Computed values

Within r²SCAN+rVV10, Al2Ca5Sb6 in Pbam, orthorhombic is found to have a magnetic moment of 0.00 μB per atom.
antiperovskite SnBa3O in Pm-3m, cubic was studied in r2SCAN meta-GGA, where its density equals 5.54 g/cm³, its cohesive energy equals 4.05 eV/atom and its states at Fermi level equals 0.02 per eV per atom.
Within r2SCAN meta-GGA, Cu4SrSi in Cmmm, orthorhombic is found to have a density of 6.53 g/cm³, an energy above competing phases of 47 meV/atom, a cohesive energy of 3.84 eV/atom and a states at Fermi level of 0.42 per eV per atom.
Within HSE06 hybrid DFT, Sc2TiO5 in Cmc21 (temperature: 300) is found to have a lattice thermal conductivity along c at 300 K by the Boltzmann equation in HSE06 of 9.54 W/(m K).
Ba2InO3I in P4/nmm was studied in r2SCAN meta-GGA, where its magnetic moment equals 0.00 μB per atom.
CdMg2Te3 in Cc, monoclinic was studied in phonons at Γ and the response to a field (r²SCAN+rVV10), where its static permittivity, as AMSET was given it equals 8.1 and its polar phonon's effective energy equals 27 meV.
Within HSE06 hybrid DFT, GaZnAgS3 in Cm, monoclinic is found to have a least vertical distance from the electrons' band to the next, near its edge, in HSE06, up to 5 eV of 1.63 eV.
Within an optimally tuned hybrid (PBE-based, with a spin-orbit correction), BaSHBr in P6_3mc, hexagonal is found to have a calculated excess of the least direct gap over the band gap, by the optimally tuned hybrid of 0.17 eV.
Mn4Cu3SrO12 in Im-3, cubic was studied in r²SCAN+U, where its magnetic moment equals 0.45 μB per atom.
As10Se3 in R-3m, rhombohedral was studied in r²SCAN, from the optical spectrum, where its plasma energy of the free electrons equals 1.58 eV.
Within the Wannier-Mott model (on r²SCAN's masses and permittivity), Al5As3S3 in Cm (remark: by the Wannier-Mott model) is found to have a calculated binding energy of the exciton that the optical gap counts of 0.08 eV.
WAg2S4 in I-42m, tetragonal was studied in r²SCAN+rVV10, where its density equals 5.23 g/cm³, its energy above competing phases equals 105 meV/atom and its cohesive energy equals 4.19 eV/atom.
Mg2Ga2Se5 in P-3m1 was studied in r²SCAN+rVV10, where its volume equals 23.2 Å³ per atom.
Within r2SCAN meta-GGA, η-Fe3W3C is found to have a magnetic moment of 1.09 μB per atom.
Within Boltzmann equation in r²SCAN+rVV10, TiCuTlS3 in P2_1/m, monoclinic is found to have a share of the lattice thermal conductivity that is tunnelling between modes at 300 K by the Boltzmann equation in r2SCAN of 14.00 %, a ratio of the lattice thermal conductivity in r2SCAN with dispersion forces at 300 K in the best direction to that in the worst of 2.97, a lattice thermal conductivity in r2SCAN with dispersion forces at 300 K in the worst direction of 0.79 W/(m K), a mean width of the phonons, as a share of their frequency, in r2SCAN with dispersion forces at 300 K of 4.4 % and a mean lattice thermal conductivity at 300 K by the Boltzmann equation in r2SCAN of 1.39 W/(m K).
Sc2ZnN in P63/mmc was studied in GGA-PBEsol, where its calculated band gap equals 0.00 eV.